Computed values

## α-quartz silicon dioxide in P3$_{2}$21, H$_{i}$-V$_{Si}$ associate, overall spin moment 1 μB when the defect charge is 0, 0 μB when it is -1, metastable arrangement when it is -1
DD-r2SCAN results
remark: other motions may carry the capture; one vibration describes it poorly; such barriers missed their lab check, and real ones can be far lower
Marcus barrier for conduction-band electron capture by the 0 charge state: 0.63 eV

## rutile titania, point defect Mo$_{Ti}$, overall spin moment 2 μB when the defect charge is 0, 3 μB when it is -1, metastable arrangement when it is 0
HISS results
remark: the carrier changes its orbital on the way; depends on the cell's size; such barriers missed their lab check, and real ones can be far lower
Marcus barrier for conduction-band electron capture by the 0 charge state: 0.00 eV

## 4H-carborundum, P$_{C}$-As$_{Si}$ associate, on a hexagonal C lattice site and a quasi-cubic Si lattice site, total spin moment 1 μB in the +1 charge state and 0 μB in the 0 charge state
DD-r2SCAN results
remark: one charge is never the lowest (negative U); the same atoms are lower as another defect; such barriers missed their lab check, and real ones can be far lower
Marcus barrier for conduction-band electron capture by the +1 charge state: 0.02 eV
classical hole-capture energy barrier from the crossing of the configuration-coordinate curves, initial charge 0: 2.42 eV
Marcus barrier for valence-band hole capture by the 0 charge state: 1.48 eV

## wurtzite gallium(III) nitride, V$_{Ga}$-Cd$_{Ga}$ associate, net spin moment: 2 μB for charge +2, 1 μB for charge +1
HSE06 results
remark: the same atoms are lower as another defect; the carrier changes its orbital on the way; such barriers missed their lab check, and real ones can be far lower
Marcus barrier for conduction-band electron capture by the +2 charge state: 1.63 eV
classical hole-capture energy barrier from the crossing of the configuration-coordinate curves, initial charge +1: 0.01 eV
Marcus barrier for valence-band hole capture by the +1 charge state: 0.01 eV

## bixbyite indium sesquioxide in Ia$\bar{3}$, V$_{In}$-F$_{O}$ associate, In site type: 6 × O at mean 2.19 Å, spin polarization 1 μB at q = +1 and 0 μB at q = 0
DD-r2SCAN results
remark: one charge is never the lowest (negative U); the host also self-traps holes; such barriers missed their lab check, and real ones can be far lower
Marcus barrier for valence-band hole capture by the 0 charge state: 0.11 eV

## beta-trisilicon tetranitride, Si$_{N}$-Mg$_{Si}$ associate, nitrogen site having 3 silicon neighbours, mean distance 1.74 Å, excess of spin-up over spin-down worth 1 μB at charge +2 and 0 μB at charge +1, charge +1 relaxed to a metastable form
HISS results
remark: it has rearranged away from the named sites; a lower electronic state was found; other motions may carry the capture; such barriers missed their lab check, and real ones can be far lower
Marcus barrier for conduction-band electron capture by the +2 charge state: 0.96 eV

## diamond cubic Si in Fd-3m, Au on Si's site next to interstitial Cr, net spin 2 μB at charge +1 and 3 μB at charge 0
HISS results
remark: may be a broken-symmetry spin state; such barriers missed their lab check, and real ones can be far lower
Marcus barrier for conduction-band electron capture by the +1 charge state: 2.48 eV
Marcus barrier for valence-band hole capture by the 0 charge state: 0.20 eV

## monoclinic HfO2 in P21/c, interstitial Ni, net spin 1 μB at charge -1 and 0 μB at charge -2
r2SCAN results
remark: one charge is never the lowest (negative U); one vibration describes it poorly; from an extrapolated curve; such barriers missed their lab check, and real ones can be far lower
Marcus barrier for conduction-band electron capture by the -1 charge state: 0.14 eV

## β-gallia, V$_{Ga}$-Ca$_{Ga}$ associate, 4-fold O-coordinated Ga site (mean distance 1.84 Å) and 6-fold O-coordinated Ga site (mean distance 2.00 Å), total magnetic moment 1 μB for q = +1 and 2 μB for q = 0
HISS results
remark: the same atoms are lower as another defect; the spin is unsure; may be a broken-symmetry spin state; the carrier's state changes on the way, so the curve is extrapolated; such barriers missed their lab check, and real ones can be far lower
Marcus barrier for conduction-band electron capture by the +1 charge state: 0.83 eV

## rutile SnO2 in P42/mnm, In on Sn's site, net spin 1 μB at charge 0 and 0 μB at charge -1
HSE06 results
remark: from an extrapolated curve; such barriers missed their lab check, and real ones can be far lower
Marcus barrier for conduction-band electron capture by the 0 charge state: 0.29 eV
classical hole-capture energy barrier from the crossing of the configuration-coordinate curves, initial charge -1: 0.07 eV
Marcus barrier for valence-band hole capture by the -1 charge state: 0.08 eV

## hexagonal La2O3 in P-3m1, Ni on La's site, net spin 1 μB at charge -2 and 0 μB at charge -3
HSE06 results
remark: it has rearranged away from the named sites; a lower electronic state was found; the carrier changes its orbital on the way; the host also self-traps holes; such barriers missed their lab check, and real ones can be far lower
Marcus barrier for valence-band hole capture by the -3 charge state: 1.71 eV

## alpha-aluminium oxide, point defect Pt$_{Al}$, net spin moment: 2 μB for charge -1, 1 μB for charge -2
HSE06 results
remark: one charge is never the lowest (negative U); such barriers missed their lab check, and real ones can be far lower
Marcus barrier for conduction-band electron capture by the -1 charge state: 0.00 eV
Marcus barrier for valence-band hole capture by the -2 charge state: 1.91 eV

## indium gallium zinc oxide in P2/m, V$_{Ga}$-Zn$_{Ga}$ associate, ordered cation arrangement, net magnetization 1 μB (q = -1), 0 μB (q = -2)
r2SCAN results
remark: one charge is never the lowest (negative U); the spin is unsure; the pair isn't bound at some charges; one vibration describes it poorly; from an extrapolated curve; such barriers missed their lab check, and real ones can be far lower
Marcus barrier for conduction-band electron capture by the -1 charge state: 0.09 eV
classical hole-capture energy barrier from the crossing of the configuration-coordinate curves, initial charge -2: 0.04 eV
Marcus barrier for valence-band hole capture by the -2 charge state: 0.00 eV

## wurtzite aluminium nitride in P6$_{3}$mc, point defect C$_{Al}$, net spin moment: 1 μB for charge +2, 0 μB for charge +1
HSE06 results
remark: other motions may carry the capture; one vibration describes it poorly; from an extrapolated curve; such barriers missed their lab check, and real ones can be far lower
Marcus barrier for conduction-band electron capture by the +2 charge state: 1.40 eV

## zinc-blende GaP in F-43m, Hg on Ga's site, net spin 1 μB at charge 0 and 0 μB at charge -1
HSE06 results
remark: depends on the cell's size; such barriers missed their lab check, and real ones can be far lower
Marcus barrier for valence-band hole capture by the -1 charge state: 0.04 eV

## zinc-blende cadmium(II) telluride, point defect Pb$_{Cd}$, net spin moment: 1 μB for charge +1, 0 μB for charge 0
HISS results
remark: such barriers missed their lab check, and real ones can be far lower
Marcus barrier for conduction-band electron capture by the +1 charge state: 1.11 eV
classical hole-capture energy barrier from the crossing of the configuration-coordinate curves, initial charge 0: 0.18 eV
Marcus barrier for valence-band hole capture by the 0 charge state: 0.12 eV

## monoclinic zirconium oxide, point defect Sr$_{Zr}$, overall spin moment 0 μB when the defect charge is 0, 1 μB when it is -1, metastable arrangement when it is 0
HISS results
remark: one charge is never the lowest (negative U); the carrier changes its orbital on the way; the host also self-traps holes; from an extrapolated curve; such barriers missed their lab check, and real ones can be far lower
Marcus barrier for valence-band hole capture by the -1 charge state: 0.23 eV

## ordered Hf$_{0.5}$Zr$_{0.5}$O$_{2}$ in Pc, point defect Rh$_{Hf}$, net spin moment: 2 μB for charge +1, 1 μB for charge 0
HSE06 results
remark: the host also self-traps holes; such barriers missed their lab check, and real ones can be far lower
Marcus barrier for valence-band hole capture by the 0 charge state: 0.01 eV

## diamond-cubic germanium in Fd$\bar{3}$m, P$_{Ge}$-Bi$_{Ge}$ associate, net spin moment: 0 μB for charge +2, 1 μB for charge +1
HSE06 results
remark: one charge is never the lowest (negative U); the pair isn't bound at some charges; from an extrapolated curve; such barriers missed their lab check, and real ones can be far lower
Marcus barrier for conduction-band electron capture by the +2 charge state: 0.12 eV
Marcus barrier for valence-band hole capture by the +1 charge state: 0.03 eV

## zinc-blende InP in F-43m, Ta on In's site, net spin 0 μB at charge +2 and 1 μB at charge +1
DD-r2SCAN results
remark: the carrier changes its orbital on the way; such barriers missed their lab check, and real ones can be far lower
Marcus barrier for conduction-band electron capture by the +2 charge state: 0.97 eV
classical hole-capture energy barrier from the crossing of the configuration-coordinate curves, initial charge +1: 0.32 eV
Marcus barrier for valence-band hole capture by the +1 charge state: 0.31 eV

## boron nitride in F$\bar{4}$3m, point defect Cr$_{B}$, net spin moment: 3 μB for charge 0, 4 μB for charge -1
r2SCAN results
remark: the carrier changes its orbital on the way; such barriers missed their lab check, and real ones can be far lower
Marcus barrier for conduction-band electron capture by the 0 charge state: 0.17 eV

## ZB gallium(III) arsenide, point defect Au$_{Ga}$, net spin moment: 2 μB for charge 0, 1 μB for charge -1
DD-r2SCAN results
remark: the spin is unsure; such barriers missed their lab check, and real ones can be far lower
Marcus barrier for conduction-band electron capture by the 0 charge state: 1.49 eV
Marcus barrier for valence-band hole capture by the -1 charge state: 0.28 eV

## Si2N2O in Cmc21, Sc on Si's site, net spin 1 μB at charge 0 and 0 μB at charge -1
HISS results
remark: such barriers missed their lab check, and real ones can be far lower
Marcus barrier for valence-band hole capture by the -1 charge state: 0.00 eV

## magnesia in Fm$\bar{3}$m, point defect C$_{O}$, net spin moment: 0 μB for charge +4, 1 μB for charge +3
HISS results
remark: it has rearranged away from the named sites; one charge is never the lowest (negative U); an unsure charge correction; the carrier changes its orbital on the way; such barriers missed their lab check, and real ones can be far lower
Marcus barrier for conduction-band electron capture by the +4 charge state: 0.50 eV
classical hole-capture energy barrier from the crossing of the configuration-coordinate curves, initial charge +3: 0.03 eV
Marcus barrier for valence-band hole capture by the +3 charge state: 0.00 eV

## sphalerite zinc(II) selenide, point defect Se$_{Zn}$, net spin moment: 0 μB for charge +2, 1 μB for charge +1
r2SCAN results
remark: a lower electronic state was found; the carrier changes its orbital on the way; one charge would lose its carrier to a band; such barriers missed their lab check, and real ones can be far lower
Marcus barrier for conduction-band electron capture by the +2 charge state: 0.61 eV
classical hole-capture energy barrier from the crossing of the configuration-coordinate curves, initial charge +1: 0.24 eV
Marcus barrier for valence-band hole capture by the +1 charge state: 0.22 eV

## diamond (carbon), point defect Rh$_{C}$, net spin moment: 0 μB for charge +1, 1 μB for charge 0
r2SCAN results
remark: other motions may carry the capture; the carrier changes its orbital on the way; such barriers missed their lab check, and real ones can be far lower
Marcus barrier for conduction-band electron capture by the +1 charge state: 2.30 eV

## tetragonal strontium titanium oxide in I4/mcm, point defect Tc$_{Ti}$, net spin moment: 0 μB for charge +3, 1 μB for charge +2
HISS results
remark: depends on the cell's size; may include a distortion of the host itself; such barriers missed their lab check, and real ones can be far lower
Marcus barrier for conduction-band electron capture by the +3 charge state: 0.88 eV
classical hole-capture energy barrier from the crossing of the configuration-coordinate curves, initial charge +2: 0.01 eV
Marcus barrier for valence-band hole capture by the +2 charge state: 0.01 eV

## cubic Y2O3 in Ia-3, Bi on Y's site, on the Y site with 6 O neighbours at a mean 2.28 Å, net spin 0 μB at charge -2 and 1 μB at charge -3, in a metastable form at charge -3
DD-r2SCAN results
remark: one charge is never the lowest (negative U); from an extrapolated curve; such barriers missed their lab check, and real ones can be far lower
Marcus barrier for conduction-band electron capture by the -2 charge state: 0.19 eV